Task: estimate the GGA-PBE result for orthorhombic Sc3FeC4 (Immm).
Answer: computed energy band gap 0.00 eV
Experimentally, it has a band gap of 0 eV (a metal, no gap).

Task: estimate the evGW0 result for Y3Cu3Sb4 (I-43d).
Answer: computed energy band gap 0.70 eV

Q: What does r²SCAN give for monoclinic Ca5Si2N6 (Cm)?
A: The computed energy band gap is 3.01 eV.

Q: What does HSE06 give for ScHf2TiN5 (Cm)?
A: The computed energy band gap is 1.88 eV.

Q: What does HSE06+D3 give for rhombohedral HfGeBr6 (R3)?
A: The computed energy band gap is 3.61 eV.

Q: What does r2SCAN+D4 give for monoclinic thiodithiazyl dichloride (N2S3Cl2) (P2_1)?
A: The computed energy band gap is 1.12 eV.

Task: estimate the r2SCAN+rVV10 result for CaMgBiI (P-3m1).
Answer: computed energy band gap 1.72 eV

Q: What does HSE06 give for orthorhombic RbYbI3 (Pnma)?
A: The computed energy band gap is 3.13 eV.

Task: estimate the GGA-PBEsol result for cubic perovskite SrTaO3 (Pm-3m).
Answer: computed energy band gap 0.00 eV

Q: What does HSE06 give for tetragonal TlAuF2 (I4/mcm)?
A: The computed energy band gap is 2.08 eV.

Q: What does GGA-PBE give for elpasolite K2NaRhF6 (Fm-3m)?
A: The computed energy band gap is 1.93 eV.

Task: estimate the r²SCAN result for rhombohedral Mg4Au2P3 (R-3m).
Answer: computed energy band gap 0.00 eV